DFT results

When Fddd Sc2Te3(001) on Fm-3m K2S(110) is calculated with r2SCAN+rVV10 with HSE06 band edges, the valence offset (film less substrate) is 1.45 eV and the conduction offset (film less substrate) is -1.58 eV.
We ran r2SCAN+rVV10 with HSE06 band edges on Sm₂O₂Te(102) [I4/mmm]/NdSF(001) [P4/nmm] (remark: 4f levels left out) and found that its valence offset (film less substrate) is 1.51 eV and its conduction offset (film less substrate) is 1.48 eV.
When SrF₂(110) [Fm3̄m]/MgSiAs₂(101) [I4̄2d] is calculated with r2SCAN+rVV10 with HSE06 band edges, the valence offset (film less substrate) is -5.01 eV and the conduction offset (film less substrate) is 2.30 eV.
We ran r2SCAN+rVV10 with HSE06 band edges on CaCrO₄(101) [I4₁/amd]/NaBr(100) [Fm3̄m] and found that its valence offset (film less substrate) is -1.09 eV and its conduction offset (film less substrate) is -2.87 eV.
When 4H SiC(112̄0)/Bi₄Ge₃O₁₂(100) [I4̄3d] is calculated with r2SCAN+rVV10 with HSE06 band edges, the valence offset (film less substrate) is 1.00 eV.
When MgGeP₂(001) [I4̄2d]/CdGeAs₂(100) [I4̄2d] is calculated with r2SCAN+rVV10 with HSE06 band edges (remark: not checked against measurements), the valence offset (film less substrate) is -0.76 eV and the conduction offset (film less substrate) is 0.87 eV.
When C2/c SnNb2O6(100) on P21 HfZrO4(10-2) [ferroelectric hafnia (210)] is calculated with r2SCAN+rVV10 with HSE06 band edges, the valence offset (film less substrate) is 1.46 eV and the conduction offset (film less substrate) is -1.78 eV.
We ran r2SCAN+rVV10 with HSE06 band edges on C(100) [Fd3̄m]/CaGa₂As₂(101̄4) [R3̄m] and found that its valence offset (film less substrate) is -1.50 eV and its conduction offset (film less substrate) is 3.40 eV.
When CuBr(100) [F4̄3m]/MgGeP₂(001) [I4̄2d] is calculated with r2SCAN+rVV10 with dielectric-dependent hybrid r2SCAN band edges (remark: this method missed its lab check), the valence offset (film less substrate) is 0.45 eV and the conduction offset (film less substrate) is 0.86 eV.
We ran r2SCAN+rVV10 with HSE06 band edges on CdSe(110) [F4̄3m]/La₂Zr₂O₇(110) [Fd3̄m] and found that its valence offset (film less substrate) is 1.38 eV and its conduction offset (film less substrate) is -2.78 eV.
We ran r2SCAN+rVV10 with HSE06 band edges on Cu₂CdSnTe₄(101) [I4̄2m]/BaH₂(100) [Pnma] and found that its valence offset (film less substrate) is 1.50 eV and its conduction offset (film less substrate) is -1.87 eV.
We ran r2SCAN+rVV10 with HSE06 band edges on F-43m BAs(111)B on P63mc InN(10-10) and found that its valence offset (film less substrate) is 1.33 eV and its conduction offset (film less substrate) is 2.40 eV.
When MgAl₂O₄(110) [Fd3̄m]/Si₃N₄(101̄0) [P31c] is calculated with r2SCAN+rVV10 with HSE06 band edges, the valence offset (film less substrate) is -1.70 eV and the conduction offset (film less substrate) is -0.57 eV.
We ran r2SCAN+rVV10 with dielectric-dependent hybrid r2SCAN band edges on InGaSb₂(100) [P4̄m2] [zincblende (110)]/CuInTe₂(110) [I4̄2d] (remark: not checked against measurements) and found that its valence offset (film less substrate) is 0.38 eV and its conduction offset (film less substrate) is -0.35 eV.
When GdAlO₃(100) [Pnma]/CsF(110) [Fm3̄m] is calculated with r2SCAN+rVV10 with HSE06 band edges (remark: 4f levels left out), the valence offset (film less substrate) is 1.48 eV and the conduction offset (film less substrate) is 0.98 eV.
When ZnTe(100) [F4̄3m]/MgGeAs₂(001) [I4̄2d] is calculated with r2SCAN+rVV10 with dielectric-dependent hybrid r2SCAN band edges (remark: not checked against measurements), the valence offset (film less substrate) is 0.31 eV and the conduction offset (film less substrate) is 0.92 eV.